Calculated properties

| Compound | Symmetry | Functional | Remark | Lowest optical phonon frequency at Γ (imaginary shown as negative) [cm⁻¹] |
|---|---|---|---|---|
| PbSi<sub>6</sub>C | #111 | MACE-MPA-0 (machine-learned potential) | doubtful: it relaxed to a cell whose proportions differ from the given one's by over 8% | 61.00 |